Computed values

When an unsupported 6-cation-layer Hf0.5Zr0.5O2 (-111) slab cleaved from the monoclinic P21/c phase (Hf and Zr in alternate planes, 2×1 cell, bare, doped with 1 Si for Hf per 88 Å² cell, dopants in the outermost cation layer) is calculated with r2SCAN on r2SCAN+rVV10 geometries (remark: the same calculation in r2SCAN+rVV10 missed its lab check), the Si segregation energy relative to the slab centre (negative if favourable) is -1.261 eV per Si.